Relaxed structures from a DFT study of Al substituting for Si at the coincidence interface of C54 TiSi2(001) with N-terminated wurtzite AlN(000-1)

They can include metastable forms and reference structures, such as a clean host or a free molecule. Learned potentials proposed many of the starting structures, and made any amorphous part.

A periodic cell (Al37N36Si53Ti27), relaxed in r2SCAN with the first 30 atoms held:
153
Lattice="9.5153 0 0 4.7153 8.2648 0 1.3035 1.5472 25.1302" pbc="T T T"
N 5.257 5.02 20.749
N 11.582 5.033 20.733
N 3.676 2.253 20.753
N 8.428 5.037 20.828
N 9.986 7.765 20.846
N 6.824 7.767 20.883
N 6.841 2.275 20.965
N 10.032 2.282 20.958
N 13.161 7.754 20.977
Al 5.184 3.232 21.401
Al 11.701 3.245 21.384
Al 13.188 5.826 21.388
Al 6.824 5.908 21.403
Al 10.04 5.924 21.361
Al 8.422 8.72 21.412
Al 8.44 3.239 21.493
Al 11.546 8.679 21.51
Al 14.779 8.69 21.547
Si 3.765 4.089 23.588
Si 6.241 5.48 23.874
Si 10.752 5.456 23.879
Si 8.463 9.466 23.87
Ti 6.246 2.646 23.952
Ti 10.914 2.659 24.007
Si 8.569 3.918 23.984
Ti 8.534 6.824 24.014
Ti 13.298 6.858 23.999
Si 6.066 8.249 24.015
Si 11.073 8.272 23.987
Si 13.356 9.537 24.123
Ti 10.835 3.183 0.839
Si 1.389 0.45 0.948
Si 3.639 1.793 0.888
Ti 6.071 3.191 0.946
Si 3.729 4.582 0.94
Ti 8.418 7.314 0.938
Si 6.093 0.44 0.993
Si 8.442 1.787 0.995
Si 8.488 4.583 0.957
Si 6.008 5.93 0.979
Si 10.785 5.922 0.99
Ti 13.194 7.311 1.085
Si 3.746 0.468 3.071
Si 8.495 0.461 3.135
Si 1.284 1.81 3.059
Si 6.036 1.799 3.093
Ti 3.698 3.175 3.071
Ti 8.442 3.197 3.099
Si 10.866 4.543 3.068
Si 6.098 4.579 3.1
Si 3.648 5.886 3.137
Si 8.402 5.934 3.1
Ti 6.049 7.324 3.099
Ti 10.817 7.31 3.116
Ti 2.506 1.122 5.218
Ti 7.264 1.127 5.214
Si 4.916 2.534 5.221
Si 9.671 2.503 5.206
Si 2.464 3.84 5.219
Si 7.228 3.869 5.234
Ti 4.878 5.244 5.239
Ti 9.634 5.237 5.214
Si 7.279 6.647 5.233
Si 12.032 6.636 5.238
Si 4.832 7.981 5.231
Si 9.575 7.994 5.216
Ti 4.839 1.13 7.343
Ti 9.695 1.105 7.323
Si 7.245 2.514 7.333
Si 9.623 6.638 7.323
Si 2.579 2.541 7.372
Si 4.825 3.829 7.376
Si 9.635 3.844 7.373
Ti 12.07 5.234 7.362
Ti 7.243 5.27 7.386
Si 4.897 6.652 7.382
Si 7.206 7.988 7.382
Si 12.033 8.031 7.351
Si 10.818 5.883 9.341
Si 10.792 8.762 9.34
Al 8.367 1.774 9.455
Ti 10.792 3.099 9.549
Ti 6.131 3.356 9.537
Si 8.554 4.569 9.481
Si 6.049 6.071 9.546
Ti 8.442 7.3 9.546
Si 6.016 8.617 9.543
Ti 13.17 7.28 9.57
Si 3.626 1.814 9.667
Si 3.737 4.498 9.738
Si 9.6 0.826 11.557
Ti 8.424 3.22 11.637
Si 7.29 5.566 11.56
Ti 9.849 5.826 11.561
Ti 11.721 8.773 11.584
Si 12.549 5.941 11.712
Si 9.082 8.692 11.684
Si 5.552 2.594 11.783
Si 11.386 3.765 11.801
N 6.788 5.931 13.359
N 5.273 8.721 13.358
N 8.435 8.713 13.429
N 5.252 3.145 13.494
N 2.11 3.223 13.518
N 3.649 5.936 13.458
N 8.452 3.174 13.653
N 9.964 5.966 13.684
N 11.651 8.651 13.667
Al 6.837 7.771 13.909
Al 3.666 2.259 14.044
Al 5.234 5.008 13.962
Al 8.405 5.018 14.046
Al 13.23 7.772 14.047
Al 6.897 2.211 14.087
Al 10.034 2.259 14.057
Al 11.551 5.073 14.106
Al 10.045 7.776 14.081
N 6.825 7.775 15.849
N 10.043 2.243 15.949
N 3.674 2.26 15.932
N 5.251 5.012 15.881
N 13.221 7.767 15.948
N 6.853 2.26 15.98
N 8.388 5.018 15.962
N 11.607 5.023 15.986
N 9.996 7.801 15.982
Al 2.091 3.178 16.502
Al 5.276 3.178 16.481
Al 8.436 3.179 16.497
Al 3.686 5.946 16.494
Al 6.826 5.95 16.47
Al 9.981 5.953 16.462
Al 5.263 8.686 16.525
Al 8.4 8.683 16.485
Al 11.604 8.691 16.503
N 5.278 3.18 18.374
N 8.445 3.175 18.424
N 11.598 3.176 18.385
N 9.997 5.948 18.363
N 6.833 5.959 18.366
N 13.192 5.958 18.38
N 8.395 8.683 18.378
N 11.603 8.694 18.433
N 14.758 8.697 18.438
Al 3.681 2.258 18.895
Al 5.26 5.022 18.895
Al 8.424 5.028 18.922
Al 11.589 5.03 18.867
Al 9.996 7.773 18.933
Al 6.857 2.266 18.992
Al 10.031 2.268 19.008
Al 6.826 7.773 18.983
Al 13.178 7.769 19.016

A periodic cell (Al36N36Si54Ti27), relaxed in r2SCAN with the first 30 atoms held:
153
Lattice="9.5153 0 0 4.7153 8.2648 0 1.3035 1.5472 25.1302" pbc="T T T"
N 5.257 5.02 20.749
N 11.582 5.033 20.733
N 3.676 2.253 20.753
N 8.428 5.037 20.828
N 9.986 7.765 20.846
N 6.824 7.767 20.883
N 6.841 2.275 20.965
N 10.032 2.282 20.958
N 13.161 7.754 20.977
Al 5.184 3.232 21.401
Al 11.701 3.245 21.384
Al 13.188 5.826 21.388
Al 6.824 5.908 21.403
Al 10.04 5.924 21.361
Al 8.422 8.72 21.412
Al 8.44 3.239 21.493
Al 11.546 8.679 21.51
Al 14.779 8.69 21.547
Si 3.765 4.089 23.588
Si 6.241 5.48 23.874
Si 10.752 5.456 23.879
Si 8.463 9.466 23.87
Ti 6.246 2.646 23.952
Ti 10.914 2.659 24.007
Si 8.569 3.918 23.984
Ti 8.534 6.824 24.014
Ti 13.298 6.858 23.999
Si 6.066 8.249 24.015
Si 11.073 8.272 23.987
Si 13.356 9.537 24.123
Ti 10.832 3.179 0.842
Si 3.636 1.79 0.891
Ti 6.067 3.188 0.949
Si 3.726 4.578 0.943
Ti 8.416 7.312 0.938
Si 1.388 0.448 0.953
Si 6.092 0.439 0.995
Si 8.437 1.784 1
Si 8.485 4.579 0.96
Si 6.005 5.927 0.982
Si 10.782 5.919 0.99
Ti 13.191 7.309 1.089
Si 3.737 0.464 3.074
Si 8.487 0.458 3.147
Si 1.276 1.806 3.067
Si 6.031 1.796 3.099
Ti 3.692 3.17 3.077
Ti 8.438 3.193 3.11
Si 10.861 4.538 3.07
Si 6.092 4.574 3.108
Si 3.645 5.881 3.14
Si 8.393 5.934 3.098
Ti 6.038 7.323 3.108
Ti 10.809 7.305 3.118
Ti 2.503 1.119 5.223
Ti 7.258 1.127 5.23
Si 4.912 2.531 5.23
Si 9.67 2.494 5.228
Si 2.454 3.831 5.221
Si 7.216 3.866 5.239
Ti 9.625 5.233 5.208
Si 7.269 6.643 5.237
Si 12.024 6.626 5.236
Si 9.566 7.993 5.214
Ti 4.868 5.241 5.252
Si 4.821 7.983 5.251
Ti 4.823 1.126 7.348
Si 9.61 6.628 7.321
Si 11.985 7.992 7.335
Ti 9.646 1.103 7.39
Si 2.555 2.535 7.384
Si 7.252 2.497 7.368
Si 4.806 3.819 7.392
Si 9.624 3.864 7.361
Ti 12.056 5.221 7.363
Ti 7.223 5.262 7.39
Si 4.877 6.645 7.396
Si 7.186 7.984 7.377
Si 10.821 5.891 9.341
Si 10.768 8.734 9.338
Si 8.335 1.764 9.472
Ti 6.147 3.323 9.537
Si 8.537 4.609 9.47
Ti 8.421 7.294 9.54
Ti 10.721 3.066 9.554
Si 6.02 6.052 9.563
Ti 13.158 7.338 9.559
Si 6.053 8.588 9.569
Si 3.582 1.788 9.658
Si 3.747 4.498 9.756
Ti 9.844 5.832 11.55
Ti 11.759 8.845 11.544
Si 9.609 0.828 11.566
Ti 8.419 3.179 11.571
Si 7.287 5.561 11.559
Si 12.554 5.954 11.695
Si 9.079 8.708 11.676
Si 5.528 2.609 11.784
Si 11.401 3.773 11.774
N 3.651 5.943 13.441
N 6.795 5.928 13.354
N 5.287 8.715 13.362
N 8.443 8.713 13.425
N 2.115 3.228 13.494
N 5.253 3.152 13.492
N 8.457 3.177 13.627
N 11.653 8.658 13.642
N 9.967 5.97 13.664
Al 6.846 7.768 13.908
Al 3.666 2.262 14.037
Al 10.033 2.262 14.039
Al 5.236 5.014 13.956
Al 8.411 5.01 14.035
Al 13.231 7.78 14.035
Al 6.908 2.217 14.074
Al 11.555 5.076 14.092
Al 10.053 7.781 14.074
N 6.832 7.774 15.848
N 10.048 2.246 15.937
N 3.676 2.262 15.926
N 5.253 5.015 15.875
N 13.222 7.77 15.938
N 6.857 2.262 15.97
N 8.395 5.018 15.954
N 11.61 5.024 15.973
N 10.002 7.802 15.975
Al 2.093 3.18 16.496
Al 5.279 3.179 16.474
Al 8.442 3.18 16.491
Al 3.688 5.949 16.488
Al 6.832 5.95 16.465
Al 9.986 5.954 16.457
Al 5.267 8.688 16.515
Al 8.405 8.684 16.481
Al 11.609 8.694 16.498
N 5.28 3.18 18.37
N 8.447 3.175 18.42
N 11.6 3.177 18.381
N 9.999 5.949 18.36
N 6.836 5.958 18.363
N 13.194 5.959 18.375
N 8.398 8.684 18.375
N 11.605 8.696 18.43
N 14.76 8.698 18.432
Al 3.683 2.259 18.893
Al 5.262 5.023 18.893
Al 8.426 5.028 18.92
Al 11.591 5.031 18.866
Al 9.998 7.773 18.932
Al 6.859 2.267 18.99
Al 10.033 2.269 19.005
Al 6.828 7.773 18.979
Al 13.18 7.771 19.013
